First-principles data

ωB97M-V//ωB97X-D3(BJ) gives gaseous TeHPh (name: hydrido(phenyl)tellurium) a Te 5p contribution to the orbital from which the electron is removed in vertical ionisation of 98 % and a root-mean-square radius of the orbital emptied on vertical ionisation of 1.6 angstrom.
harmonic transition-state theory on rev-vdW-DF2 predicts that B–H bond scission of BH* to B* + H* over Ir(111) (remark: this method missed its lab check on barriers) has a 200 °C forward rate constant, log10(k/s⁻¹) of 9.1, a 300 °C forward rate constant, log10(k/s⁻¹) of 9.8, a 400 °C forward rate constant, log10(k/s⁻¹) of 10.3 and a log10 of the reverse rate constant in s⁻¹ at 300 °C, per site at unit coverages of 11.6.